DFT results

When AlB2-type GdB$_2$ is calculated with DFT (r2SCAN), the shear modulus is 121.6 GPa and the Young's modulus is 287 GPa.
When the lithium calcium tantalum oxide Li$_2$CaTa$_2$O$_7$ [I4/mmm] is calculated with r²SCAN+rVV10, the shear modulus is 86 GPa and the Young's modulus is 208 GPa.